Computed values

We ran DFT (PBE) on the InAlO3 (11-20) surface in R3c, no. 161 (7.8 Å thick layer) and found that its average nearest-neighbor distance is 1.917 angstrom, its z_max − z_min of the slab's atomic positions is 7.094 angstrom and its minimum atomic pair distance r_min is 1.816 angstrom.
When the Cd3SSeTe (010) surface in Imm2, no. 44 (11.1 Å thick layer) is calculated with DFT (PBE), the average nearest-neighbor distance is 2.631 angstrom, the z_max − z_min of the slab's atomic positions is 9.581 angstrom and the minimum atomic pair distance r_min is 2.516 angstrom.
When a (010)-oriented film of NiCu2 (approx. thickness 7 Å, Al instead of the outermost Cu) is calculated with DFT (PBE), the average nearest-neighbor distance is 2.387 angstrom, the separation of the outermost nuclei along the surface normal is 5.417 angstrom and the distance from a substituted site to the nearest host atom in the film is 2.360 angstrom.
We ran DFT (PBE) on the rutile MgF2 (001) surface (10.8 Å thick layer) and found that its average nearest-neighbor distance is 1.953 angstrom, its z_max − z_min of the slab's atomic positions is 9.343 angstrom and its minimum atomic pair distance r_min is 1.892 angstrom.
When the (100) surface of rutile SnO2 in P42/mnm (9.5 Å film) is calculated with DFT (PBEsol), the average nearest-neighbor distance is 2.039 angstrom, the z_max − z_min of the slab's atomic positions is 9.305 angstrom and the minimum atomic pair distance r_min is 2.012 angstrom.
We ran DFT (PBE) on a nanosheet of InAlSe2 and found that its average nearest-neighbor distance is 2.528 angstrom, its separation of the outermost nuclei along the surface normal is 5.375 angstrom, its lattice parameter along the a axis is 3.926 angstrom, its b lattice parameter is 6.825 angstrom and its Al–neighbour distance averaged over the 4 closest atoms is 2.528 angstrom.
When a nanosheet of 1T-HfSe2 (1 layer thick) is calculated with PBE+D3(BJ), the average nearest-neighbor distance is 2.672 angstrom, the separation of the outermost nuclei along the surface normal is 3.161 angstrom and the lattice parameter along the a axis is 3.732 angstrom.
When the Mg5ZnO6 (100) surface in C2/m, no. 12 (19.0 Å thick layer) is calculated with r2SCAN meta-GGA, the average nearest-neighbor distance is 2.094 angstrom, the z_max − z_min of the slab's atomic positions is 16.94 angstrom and the minimum atomic pair distance r_min is 2.077 angstrom.
When the Fe3Ni2 (0001) surface in R-3m, no. 166 (12.3 Å thick layer) is calculated with DFT (PBE), the average nearest-neighbor distance is 2.388 angstrom, the z_max − z_min of the slab's atomic positions is 11.19 angstrom and the minimum atomic pair distance r_min is 2.329 angstrom.
We ran DFT-LDA on the (11-20) surface of V2CO in R-3m (8.7 Å film) and found that its average nearest-neighbor distance is 1.957 angstrom, its z_max − z_min of the slab's atomic positions is 7.548 angstrom and its minimum atomic pair distance r_min is 1.925 angstrom.
When the Ti2SiGe3 (001) surface in P2/c, no. 13 (6.5 Å thick layer) is calculated with DFT (PBEsol), the average nearest-neighbor distance is 2.587 angstrom, the z_max − z_min of the slab's atomic positions is 4.682 angstrom and the minimum atomic pair distance r_min is 2.439 angstrom.
When the NaGaSe2 (101) surface in I4/mcm, no. 140 (7.4 Å thick layer) is calculated with DFT (PBE), the average nearest-neighbor distance is 2.530 angstrom, the z_max − z_min of the slab's atomic positions is 6.314 angstrom and the minimum atomic pair distance r_min is 2.276 angstrom.